Calculated properties

AgBC4P4 in P-43m by HSE06 → bulk modulus 25 GPa
L12 NbRu₃, Cd_Nb defect, 1 out of 8 by r2SCAN → density of states within about 0.4 eV of the Fermi level 1.112 states/eV per atom